Simulation summary

formula	symmetry	case	theory	remark	bulk modulus [GPa]
PbSrBa2S4	P2/m	at the lattice parameters of Ba2SrCaS4	DFT-PBEsol	-	58
Al3ScN4	P-43m	-	DFT-PBEsol	-	184
Pt4CoNi3	C2/m	-	PET-OMat-S (machine-learned potential)	-	203
Ir2W	C2/m	-	MACE-MPA-0 (machine-learned potential)	-	360
CoLaAs	I4_1md	-	DFT-r2SCAN	doubtful: a missing or small moment may come from starting with too little spin, or none	107
FeSrBa2O6	Fm-3m	-	DFT-PBEsol	-	113
FeBe4Ge	F-43m	-	MACE-MPA-0 (machine-learned potential)	-	197
Al4CoGd	Cmcm	-	PET-OMat-S (machine-learned potential)	-	87
GaNa4Cl5	C2/m	-	PET-OMat-S (machine-learned potential)	-	22
AlBi2S4Cl	C2/m	-	DFT-r2SCAN	-	32
V2CSb	P63/mmc	-	DFT-r2SCAN	-	153
Pd12VTa2	I4/m	-	SevenNet-0 (machine-learned potential)	-	181
In4AlPBi4	Imm2	-	PET-OMAD-S (machine-learned potential)	-	40
TiAg2MgSe4	I-4	-	BEEF-vdW	-	42
AlAuZr	Pnma	-	PET-MAD-S 1.6 (machine-learned potential)	-	131
Zn2Fe5Cr	I4/mmm	-	DFT-PBEsol	doubtful	196
quaternary Heusler AlCoFeTi	-	-	DFT-r2SCAN	-	207
AgSeO3	P2_1/m	at the lattice parameters of AgTeO3	DFT-PBEsol	-	33
PtZr3Hf3Sb2	P-62m	-	PET-MAD-S 1.6 (machine-learned potential)	-	114
Rh5InAl4	P4/mmm	-	PET-OMAD-S (machine-learned potential)	-	181
Al2AgTe4	P-42m	-	DFT (LDA)	-	37
CrCoLi2O4	C2/m	-	PET-OMat-S (machine-learned potential)	-	129
Ga2CuIr2FeTi2	P-4m2	-	MACE-MPA-0 (machine-learned potential)	-	203
InCsAs	C2/m	-	MACE-MPA-0 (machine-learned potential)	-	16